Simulation summary

[r2SCAN+U] Al₃O₆V [R3]: calculated least direct gap = 1.80 eV
[r2SCAN+rVV10] palladium(II) selenide (PdSe) [P4₂/m]: shear modulus = 24 GPa, Young's modulus = 66 GPa
[anisotropic Eliashberg theory in r2SCAN] ZrTi3N4 [Pm-3m]: superconducting temperature by anisotropic Eliashberg theory in r2SCAN, with any correction for spin-orbit coupling = 15.4 K
[r2SCAN] InNb₃O₉ [P2₁]: largest coupling of a longitudinal thickness vibration = 19.5 %, largest longitudinal piezoelectric stress coefficient = 4.41 C/m², largest transverse coefficient e31,f of a clamped film = 1.34 C/m², largest longitudinal piezoelectric voltage coefficient = 67.6 mV m/N, largest harvesting figure e31,f²/ε = 4.9 GPa, hydrostatic piezoelectric coefficient = 24.03 pC/N
[r2SCAN+U] 2H-BaNiO3 [P63/mmc]: shear modulus = 30 GPa, Young's modulus = 81 GPa
[r2SCAN] Ba2SnSe3F2 [Pnma]: net magnetic moment = 0.00 μB per atom
[r2SCAN] CLa₃S₂ [Fddd], (010) face: surface energy = 0.63 J/m²
[r2SCAN+rVV10] ordered ZnTe₀.₂₅S₀.₇₅ [P-43m]: volume = 21.4 Å³ per atom